zinc-blende ZnS was studied in r²SCAN, where its G_Hill equals 36.63 GPa, its Hill-averaged Young's modulus equals 95.33 GPa, its C11 equals 109.4 GPa, its C12 equals 65.15 GPa and its C44 equals 51.37 GPa. In experiments on it, the shear modulus is 31.5 GPa (cubic), the Young's modulus is 74.5 GPa (Cleartran), the C11 is 103.2 GPa (zincblende, 293 K, resonance method), the C12 is 65 GPa (cubic, single crystal) and the C44 is 46.2 GPa (cubic ZnS structure).
Within PET-OMat-S (machine-learned potential), Nb3WO8 [Immm, No. 71] is found to have a G_Hill of 89.26 GPa, a Hill-averaged Young's modulus of 235.8 GPa, a VRH Poisson's ratio of 0.321, a longitudinal wave speed c_L in a polycrystal of 7.155 km s⁻¹, a transverse sound velocity v_t of the polycrystalline aggregate of 3.674 km s⁻¹ and a θ_D from the mean sound velocity of 529.9 K.
Within PET-OMAD-S (machine-learned potential), Mg5Se4Te [Imm2] is found to have a G_Hill of 12.82 GPa, a Hill-averaged Young's modulus of 35.01 GPa, a VRH Poisson's ratio of 0.365, a longitudinal wave speed c_L in a polycrystal of 4.205 km s⁻¹, a transverse sound velocity v_t of the polycrystalline aggregate of 1.936 km s⁻¹ and a θ_D from the mean sound velocity of 215.3 K.
Mg2Cd2HgS5 [P3m1, No. 156] was studied in PET-OMat-S (machine-learned potential), where its G_Hill equals 17.91 GPa, its Hill-averaged Young's modulus equals 48.31 GPa, its C11 equals 78.17 GPa, its C12 equals 44.80 GPa, its C13 equals 37.73 GPa and its C33 equals 82.77 GPa.
Within MACE-MPA-0 (machine-learned potential), AgCuHg [Imma, No. 74] is found to have a G_Hill of 18.13 GPa and a Hill-averaged Young's modulus of 49.97 GPa.
Within PET-MAD-S 1.6 (machine-learned potential), Ca6PAs3 [R-3m, No. 166] is found to have a G_Hill of 19.59 GPa, a Hill-averaged Young's modulus of 50.60 GPa, a C11 of 62.68 GPa, a C12 of 27.33 GPa, a C13 of 28.48 GPa and a C33 of 70.96 GPa.
cubic perovskite PbSnO3 [Pm-3m] was studied in PET-OMAD-S (machine-learned potential), where its G_Hill equals 80.78 GPa, its Hill-averaged Young's modulus equals 206.7 GPa, its C11 equals 282.8 GPa, its C12 equals 92.46 GPa and its C44 equals 72.38 GPa.
Within optB88-vdW, beta-mercuric sulfide [F-43m, No. 216] is found to have a G_Hill of 12.13 GPa, a Hill-averaged Young's modulus of 33.73 GPa, a C11 of 59.43 GPa, a C12 of 47.33 GPa, a C44 of 19.27 GPa and a VRH Poisson's ratio of 0.391. In experiments on HgS (F-43m), the C11 is 81.3 GPa (β, 300 K), the C12 is 62.2 GPa (cubic) and the C44 is 26.4 GPa (cubic).
AgCo3 [Pmmm, No. 47] was studied in EAM (force field), where its G_Hill equals 42.93 GPa, its Hill-averaged Young's modulus equals 117.7 GPa, its VRH Poisson's ratio equals 0.370, its longitudinal wave speed c_L in a polycrystal equals 4.765 km s⁻¹, its transverse sound velocity v_t of the polycrystalline aggregate equals 2.161 km s⁻¹ and its θ_D from the mean sound velocity equals 309.6 K.
Within SevenNet-l3i5+D3(BJ) (machine-learned potential), Al5P2As3 [R3m, No. 160] is found to have a G_Hill of 34.51 GPa, a Hill-averaged Young's modulus of 91.21 GPa, a C11 of 143.2 GPa, a C12 of 64.73 GPa, a C13 of 51.14 GPa and a C33 of 146.2 GPa.
MnGeO4 [Cmmm, No. 65] was studied in MACE-MPA-0 (machine-learned potential), where its G_Hill equals 107.9 GPa and its Hill-averaged Young's modulus equals 270.0 GPa.
Within MACE-MPA-0 (machine-learned potential), IrRhAl [P3m1, No. 156] is found to have a G_Hill of 96.85 GPa, a Hill-averaged Young's modulus of 253.7 GPa, a C11 of 361.6 GPa, a C12 of 145.8 GPa, a C13 of 143.7 GPa and a C33 of 410.9 GPa.